Calculated properties

Formula & Symmetry & Case & Theory & Remark & Result \\
\hline
atomic N adsorbed on Si(110), with one H on each top Si atom & - & coverage 0.80 per nm² & r²SCAN+rVV10 & not checked against measurements; at best metastable, as a reacted form is lower in r2SCAN+rVV10; a bond of the surface opens & binding energy to the surface (negative if bound) -4.01 eV; ΔE_ads relative to ½ N2(g) 0.78 eV \\
orthorhombic yttrium monosilicide & No. 63 & Y excess of 0.2 at.% & RPBE + transition-state theory with r²SCAN vibrations & the same calculation in r2SCAN missed its lab check on diffusion in compounds; a lower path may exist & Ea of Y net-transport diffusivity (not tracer) at 300 °C, ∥ c 2.27 eV; base-10 logarithm of the net-transport diffusion coefficient of yttrium along [001], as distinct from its tracer value, in cm²/s at 100 °C -34.2; base-10 logarithm of the net-transport diffusion coefficient of yttrium along [001], as distinct from its tracer value, in cm²/s at 300 °C -23.4; base-10 logarithm of the net-transport diffusion coefficient of yttrium along [001], as distinct from its tracer value, in cm²/s at 400 °C -20.5 \\